{"formula": "orthorhombic LiSn2C4", "sg": "Amm2, #38", "xc": "PBE", "ΔH_f [eV atom⁻¹]": 0.68}
{"formula": "SnSiGe2", "sg": "P3m1", "case": "+1.2% uniaxial strain along [11-20]", "xc": "GFN1-xTB (tight binding)", "lowest Γ-point phonon frequency excluding acoustic modes (imaginary reported as negative) [cm^-1]": 29.74}
{"formula": "tetragonal BeSO4", "sg": "I-4, #82", "xc": "B3LYP", "computed lowest direct bandgap [eV]": 9.431}
{"formula": "trigonal YSc5N6", "sg": "P-3m1, #164", "case": "+2.4% (0001) biaxial strain", "xc": "PBEsol", "computed bandgap [eV]": 0.00}